DFT results

hexagonal CaYPd4In2 (P-6m2, hexagonal) / r2SCAN meta-GGA / field gradient Vzz (Ca): -2.15 ×10²¹ V/m² / field gradient's asymmetry (Ca): 0.00 / quadrupole coupling size (Ca): 2.12 MHz / highest NQR line (Ca): 0.454 MHz / field gradient Vzz (Y): -4.74 ×10²¹ V/m² / field gradient's asymmetry (Y): 0.00
monoclinic BaPdScSe3 (P2_1/m, monoclinic) / r²SCAN+rVV10 / states at the Fermi level: 0.44 per eV per atom
monoclinic Cs2IF7 (C2/c, monoclinic) / r2SCAN meta-GGA / distance to the next valence band: 0.00 eV
tetragonal ThAgAsO (P4/nmm, tetragonal) / HSE06 hybrid DFT / theoretical least direct gap: 0.69 eV / theoretical band gap with spin-orbit coupling: 0.22 eV / theoretical least direct gap with spin-orbit coupling: 0.51 eV
hexagonal YPd6Si4 (P-6m2, hexagonal) / r2SCAN meta-GGA / interband ε2 (3 eV): 11 / interband ε2 (5 eV): 7.5
trigonal NaNpVCl6 (P-31c, trigonal) / HSE06 hybrid DFT / theoretical band gap: 3.78 eV
monoclinic V2(SO4)3 (C2/c, monoclinic) / HSE06 hybrid DFT / sizes of the largest moments within atomic spheres (V): 1.54 μB
trigonal CaLaNi2P2 (P-3m1, trigonal) / r2SCAN meta-GGA / resistivity times mean free path along worst axis: 365 ×10⁻¹⁶ Ω m²
tetragonal SrRh2Al2 (P4/nmm, tetragonal) / r2SCAN meta-GGA / reflectance (450 nm): 57 % / reflectance (550 nm): 59 % / reflectance (633 nm): 61 % / reflectance (650 nm): 62 %
cubic La21Fe8C12Bi7 (Fm-3m, cubic) / r2SCAN meta-GGA / bulk modulus: 61 GPa
triclinic C8H13CdCl2N5O4 (P-1, triclinic) / r²SCAN+rVV10 / elastic constant (C24): -1.5 GPa / elastic constant (C25): -0.1 GPa / elastic constant (C26): -6.3 GPa / elastic constant (C34): -1.9 GPa / elastic constant (C35): -3.8 GPa / elastic constant (C36): 0.3 GPa
monoclinic NaPb2PuCl8 (P2/m, monoclinic) / r²SCAN+U / energy above hull: 37 meV/atom / density: 4.31 g/cm³